First-principles data

reaction Cu(dmap)2* → Cu(CH3N(CH3)CH2C(CH3)O)(dmap)* + H* on Al-terminated θ-CuAl2(001) precovered with 21.9 Cu per nm², 1.83 nm² cell, dmap: 1-dimethylamino-2-propoxide; harmonic transition-state theory on r²SCAN+rVV10//rev-vdW-DF2 (remark: the same calculation in rev-vdW-DF2 missed its lab check on clean surfaces' barriers; the layer has a lower arrangement that the search missed; the barrier may be far too high, as the path may not begin at the reactant's lowest pose; the surface itself rearranges; the layer rearranges into a lower form than its reference; the layer is metastable; may be too fast, as any rise to the separated fragments isn't counted); log10 of the reaction probability per collision from the gas (300 °C) 0.0
a-GaZnO (Ga:Zn = 5:1), Ga atom (neighbours O at 1.82, 1.84, 1.87 and 1.88 Å; nearest metal Ga at 3.08 Å; 4.63 Å from the defect) at an O vacancy (charge +1; the missing O was bonded to 3 Ga; nearest metals Ga at 1.8 Å, Ga at 2.1 Å, Ga at 2.6 Å, Ga at 3.1 Å and Ga at 3.1 Å); LAK on r²SCAN geometries (remark: not checked against measurements; a learned potential made the glass; the isotropic part lacks core polarization; this form is never the stable one in HSE06); isotropic ⁶⁹Ga hyperfine coupling 80.5 MHz; principal ⁶⁹Ga hyperfine value (smallest in size) 78.0 MHz; principal ⁶⁹Ga hyperfine value (middle in size) 78.1 MHz; principal ⁶⁹Ga hyperfine value (largest in size) 85.4 MHz
nitrogen substituting for oxygen in amorphous indium zinc oxide with In:Zn = 5:1, O site, original bond lengths 1.90 Å (Zn), 2.09 Å (In), 2.22 Å (In); r2SCAN (remark: a learned potential made the glass; not checked against measurements, and a related check on crystals missed; a single hole may be bound too weakly; one site in one model; in a larger cell the conduction band may take its electrons); effective correlation energy U 0.38 eV
free pair of neutral barium and platinum atoms, most stable electronic state found, E = 0 for the dissociated atoms; scalar-relativistic CCSD(T) (remark: not checked against measurements; lacks spin-orbit coupling, which matters here); interaction energy (2 Å apart) -1.662 eV; interaction energy (2.2 Å apart) -3.830 eV
free pair of neutral neon and iron atoms, most stable electronic state found, E = 0 for the dissociated atoms; scalar-relativistic LDA (remark: not checked against measurements); interaction energy (1.6 Å apart) 2.137 eV; interaction energy (1.8 Å apart) 0.788 eV; interaction energy (2 Å apart) 0.296 eV; interaction energy (2.2 Å apart) 0.106 eV; interaction energy (2.4 Å apart) 0.026 eV; interaction energy (2.6 Å apart) -0.009 eV
free-standing monolayer phosphorene with an S adatom; HSE06; most stable charge with Fermi level in mid gap 0.00 e; only stable charge 0.00 e
a free-standing (100) film of 6 cation layers cut from non-polar orthorhombic (Pbcn) ZrO2, indexed on a 5.0 × 5.6 × 5.2 Å cell, in-plane lattice relaxed, with areas as cut, bare; PBEsol on r²SCAN+rVV10 geometries (remark: not checked against measurements); energy of the crystal that it was cut from relative to the bulk monoclinic (P21/c) phase 159.5 meV per cation
otherwise hydrogen-terminated Si(110) surface, reaction SiH3* + H* → SiH2* + H2(g) (elimination from an adsorbed fragment; the group's H leaves with the other site's H) at two bonded surface atoms (Ge-SiH3 and Ge-H), A = 1.25 nm² per surface cell; HSE06-D3(BJ)//r²SCAN+rVV10 with a CCSD(T) cluster correction (remark: not checked against measurements; may be too high, as the path was followed without spin; the path's product lies well above the lowest); reverse barrier (from the adsorbed products) 0.38 eV
unsupported (001) thin film of β-phase (C2/m) Ga2O3 with a thickness of 5 cation layers, Miller indices referred to a 12.2 × 3.0 × 5.8 Å cell, clean surface; r²SCAN+rVV10 (remark: not checked against measurements); surface stress along the cell's 3.04 Å edge (positive if tensile) -4.36 N/m; surface stress perpendicular to the cell's 3.04 Å edge (positive if tensile) 3.21 N/m; magnitude of the shear surface stress along the cell's 3.04 Å edge 0.01 N/m
ZnInGaO4 in #160, substitutional silicon on the indium site, ordered model, q = +1, n_def = 1×10²⁰ cm⁻³, without phonon-carrier scattering; r²SCAN + T-matrix and Boltzmann transport (remark: this method missed its lab check on dopants that give free carriers; the real, disordered material conducts heat much less well); mean phonon-defect scattering rate from the mass change alone (0.5 THz) 0.0085 ns⁻¹; mean phonon-defect scattering rate from the mass change alone (1 THz) 0.12 ns⁻¹; mean phonon-defect scattering rate from the mass change alone (1.5 THz) 0.62 ns⁻¹; mean phonon-defect scattering rate from the mass change alone (2 THz) 1.4 ns⁻¹; mean phonon-defect scattering rate from the mass change alone (3 THz) 12 ns⁻¹; mean phonon-defect scattering rate from the mass change alone (4 THz) 25 ns⁻¹
gas-phase dissociation AlH(iPr) → Al(iPr) + H; ωB97M-V//ωB97X-D3(BJ) (remark: not checked against measurements); bond dissociation energy at 0 K 1.89 eV
gas-phase ion-pair formation e⁻ + IrCp(C4H6) → IrCp⁻ + 1,3-C4H6⁺ + e⁻, ligand: butadiene; PBE0-D3(BJ)//ωB97X-D3(BJ) (remark: not checked against measurements); thermochemical threshold energy at 0 K 12.37 eV
hexagonal BaTiS3 in #194, geometry optimized at the r²SCAN level; LAK (remark: its Fermi surface is small, so slight doping could change this greatly; it has a gap, or nearly one, in some functional, so may be no metal); mean Fermi velocity 2.46 ×10⁵ m/s
Cl-loss channel forming InCl(OSiH3)⁻ in DEA to gaseous InCl2(OSiH3); ωB97M-V//ωB97X-D3(BJ) (remark: not checked against measurements); thermochemical threshold energy at 0 K 0.39 eV
gaseous IrBr2⁻, triplet, anion of: iridium dibromide; ωB97X-D3(BJ); harmonic wavenumber (mode 1 of 4 in ascending order) 63 cm-1; harmonic wavenumber (mode 2 of 4 in ascending order) 63 cm-1; harmonic wavenumber (mode 3 of 4 in ascending order) 208 cm-1; harmonic wavenumber (mode 4 of 4 in ascending order) 254 cm-1
bare Cu(111) versus amorphous HfO2 with 6.7 OH per nm², initial uptake of trichloro(cyclopentadienyl)hafnium after the inhibitor (dimethylamino)trimethylsilane (100 Pa; a full layer wherever it stays), precursor at 10 Pa; transition-state theory on rev-vdW-DF2//r²SCAN+rVV10 (no better than guessing on published processes) (remark: this method missed its lab check on sticking probabilities; first steps on ideal surfaces, not a film's selectivity; one patch of a glass that a learned potential made; the limits are for a further step that takes 1 s or no time; this approach missed its lab check on selectivity; uptake on HfO2 is rough); lower limit of log10 of the uptake rate on Cu(111) over that on HfO2 (150 °C) -0.5; lower limit of log10 of the uptake rate on Cu(111) over that on HfO2 (250 °C) -2.6; upper limit of log10 of the uptake rate on Cu(111) over that on HfO2 (150 °C) 9.1; upper limit of log10 of the uptake rate on Cu(111) over that on HfO2 (250 °C) 7.9
atomic F adsorbed on Mo(110) precovered with 23.2 B per nm², 1.12 nm² cell; rev-vdW-DF2; shortest bond from adsorbate F to surface B 1.34 Å
Ge-site-doped SiGe (F-43m) with 7.3×10²⁰ P atoms per cm³ (3.12% of that sublattice), ordered-alloy model without spin-orbit coupling, periodic arrangement of neutral dopant atoms, undoped bulk r2SCAN cell dimensions; LAK on r²SCAN geometries (remark: not checked against measurements); dopant scattering potential for electrons (rms matrix element times cell volume, between states 0.57 Å⁻¹ apart and 0.04 eV from the band edge) 4 eV Å³
gas-phase dissociative ionization e⁻ + InMeEt → InMe⁺ + C2H5 + 2 e⁻; B2GP-PLYP-D3(BJ)//ωB97X-D3(BJ) (remark: not checked against measurements); thermochemical threshold energy at 0 K 8.14 eV
gaseous Ru(CO)4(CNMe), name: tetracarbonyl(methyl isocyanide)ruthenium; ωB97X-D3(BJ); Hirshfeld charge on the Ru atom 0.15 e; least positive Hirshfeld charge on one carbonyl ligand -0.10 e; most positive Hirshfeld charge on one carbonyl ligand -0.03 e; Hirshfeld charge on the methyl isocyanide ligand 0.18 e
gas-phase dissociative ionization e⁻ + IrCp(CO)(OH2) → IrCp(CO) + H2O⁺ + 2 e⁻; r²SCAN-D4//ωB97X-D3(BJ) (remark: not checked against measurements; a ground state's spin is unsure); thermochemical threshold energy at 0 K 13.12 eV
Si in #227, Al interstitial at the 30° Shockley partial dislocation, Burgers vector 1/6⟨112⟩, line along ⟨110⟩, glide plane (111), core structure: glide set, with its core atoms paired along the line, one defect per 15.4 Å of line; r2SCAN (remark: not checked against measurements); transition level above the bulk valence band (+1/0, at the core) 0.60 eV
breakup of free Nb(NH2)3⁺ into the NH2⁺ fragment ion and its neutral partner Nb(NH2)2; ωB97M-V//ωB97X-D3(BJ) (remark: not checked against measurements); dissociation energy at 0 K 9.24 eV
gas-phase reaction RuO4 + SiH3OH → RuO3(OSiH3)(OH), second reactant: a molecular model of a lone silanol, in its smallest model; surface modeled: silica; transition-state theory with Eckart tunneling on ωB97M-V//ωB97X-D3(BJ) (remark: not checked against measurements); log10 of the rate constant in cm³ molecule⁻¹ s⁻¹ (100 °C, high-pressure limit) -30.7; log10 of the rate constant in cm³ molecule⁻¹ s⁻¹ (200 °C, high-pressure limit) -27.2; log10 of the rate constant in cm³ molecule⁻¹ s⁻¹ (300 °C, high-pressure limit) -24.9; log10 of the rate constant in cm³ molecule⁻¹ s⁻¹ (400 °C, high-pressure limit) -23.2